Formula, Space group, Method, Density [g/cm³], Mean distance to the nearest neighbour [Å], Lattice constant a [Å], Mean distance from the In site to its 2 nearest neighbours [Å], measured
indium suboxide (In2O), Pn-3m, DFT-LDA, 6.704, 2.146, 4.955, 2.146, In2O (phase not stated): density = 6.99 g/cm³